We ran DFT (r2SCAN) on FeCuGe (Pbcm) and found that its V/N is 13.0 Å³ per atom. When Hf2VAu (P4/nmm) is calculated with DFT (r2SCAN), the V/N is 18.6 Å³ per atom.